Calculations on (NS2)(AsF6) in C2/m with r2SCAN+rVV10 yield an electron occupation of the 3p subshell per sulfur atom of 3.3, a barycentre of the filled part of the S 3p band referenced to the valence band edge E_v of -2.38 eV, an electron occupation of the 2p subshell per fluorine atom of 5.6 and a barycentre of the filled part of the F 2p band referenced to the valence band edge E_v of -3.24 eV. With r2SCAN, we obtain for Cs3Be2PaO6 in P-3m1 a r2SCAN-calculated gap in the absence of spin-orbit effects of 3.27 eV. Calculations on Tl2SiSe3 in P-1 with r2SCAN+rVV10 yield an average QTAIM atomic volume of Tl of 31.1 Å^3, an average QTAIM atomic volume of Si of 8.3 Å^3 and an average QTAIM atomic volume of Se of 33.6 Å^3. With r2SCAN+rVV10, we obtain for C18H26N4NiO4 in P-1 an electron occupation of the 2p subshell per nitrogen atom of 3.3, a barycentre of the filled part of the N 2p band referenced to the valence band edge E_v of -5.11 eV, an electron occupation of the 1s subshell per hydrogen atom of 0.7, a barycentre of the filled part of the H 1s band referenced to the valence band edge E_v of -6.11 eV, an electron occupation of the 3d subshell per nickel atom of 8.3 and a barycentre of the filled part of the Ni 3d band referenced to the valence band edge E_v of -1.58 eV.